Task: estimate the HSE06 result for MoGeO2 [No. 166] (uniaxial [11-20] strain of -2%).
Answer: lowest zone-center optical phonon frequency (negative if imaginary) 81.33 cm^-1

Task: estimate the PBEsol result for Zr3ZnGa3Ge2 [P-62m].
Answer: lowest zone-center optical phonon frequency (negative if imaginary) 82.42 cm^-1

Q: What does PBEsol give for Sc2ZnSnO6 (scandium zinc tin oxide) [No. 146]?
A: The lowest zone-center optical phonon frequency (negative if imaginary) is 113.0 cm^-1, the average electronic part of the relative permittivity is 4.731, the direction-averaged n(0) is 2.175 and the extraordinary minus ordinary refractive index is -0.058.

Task: estimate the PET-OMAD-S (machine-learned potential) result for YVSe4 (yttrium vanadium selenide) [No. 88].
Answer: lowest zone-center optical phonon frequency (negative if imaginary) 30.89 cm^-1

Task: estimate the EAM (force field) result for L12 Pt3Ag [No. 221].
Answer: lowest zone-center optical phonon frequency (negative if imaginary) 103.6 cm^-1

Task: estimate the r²SCAN result for SrCaGe2Se4 [No. 10] (biaxial ε_∥ = +2.4%, (001) plane).
Answer: lowest zone-center optical phonon frequency (negative if imaginary) -76.42 cm^-1, average electronic part of the relative permittivity 9.255 and direction-averaged n(0) 3.042

Q: What does r²SCAN give for InZrCu4 [F-43m]?
A: The lowest zone-center optical phonon frequency (negative if imaginary) is 104.9 cm^-1.

Task: estimate the PBEsol result for LiRuAs [P-62m].
Answer: lowest zone-center optical phonon frequency (negative if imaginary) 144.2 cm^-1